* ScMgCu4 in F-43m: r²SCAN heat of formation -0.23 eV atom⁻¹
* monoclinic Cu₂HgSn₂O₄ in P2/m, monoclinic: r²SCAN+rVV10 net spin moment 0.00 μ_B/atom